According to DFT (PBEsol), C$_{2}$LuTa in R-3m has a volume per atom of 12.2 Å^3/atom.
According to DFT (LDA), TiNiSi2 in P4/nmm has a volume per atom of 12.8 Å^3/atom.